Computed values

Q: What does HSE give for TiNbZn2 (P4/mmm)?
A: The elastic stiffness coefficient c13 is 102.8 GPa, the elastic stiffness coefficient c33 is 189.5 GPa, the elastic stiffness coefficient c44 is 121.0 GPa, the Poisson's ratio (Hill) is 0.279, the polycrystalline P-wave velocity is 5.615 km s⁻¹ and the aggregate shear-wave velocity VS is 3.111 km s⁻¹.